BSe (R-3m) / r²SCAN+D3(BJ) / median ħω of optical transitions: 6.426 eV
SiSbTe3 (R-3) / rev-vdW-DF2 / median ħω of optical transitions: 2.226 eV / directional harmonic mean hole mass ⟨1/m_h*⟩⁻¹: 0.337 m_e